First-principles data

Nb3W4Mo4, (100) film, about 14 Å thick (on the ordered crystal's own axes) | HISS | DOS near EF (about ±0.2 eV): 0.414 states/eV per atom
Ti3Sn (Pm-3m), Nb substituting for Sn, 1 in 8 | DFT (r2SCAN) | substitutional energy: 1.25 eV
Hf3TaRh2 (P4/mmm) | DFT (r2SCAN) | formation energy from the elements: -0.60 eV/atom
LuSc₅IrO₁₂ (P1) | hybrid DFT (HSE06) | ρ: 5.937 g/cm³ | mean nearest-neighbour distance: 1.997 angstrom | unit-cell parameter a: 6.040 angstrom | unit-cell parameter b: 6.127 angstrom | unit-cell parameter c: 6.179 angstrom | mean separation ⟨d⟩ between scandium and its 6 closest neighbors: 2.131 angstrom